Calculated properties

Task: estimate the TASK result for rock-salt AgCl [Fm-3m] (-3% biaxial strain in the (110) plane).
Answer: calculated minimum direct energy gap 4.519 eV
Experiment gives unstrained AgCl (Fm-3m) a smallest direct gap of 5.15 eV.

Q: What does HSE06 give for LaCuOS [P4/nmm, tetragonal]?
A: The calculated minimum direct energy gap is 2.773 eV.
When it is measured, the band gap is 3.1 eV (ZrCuSiAs type, direct).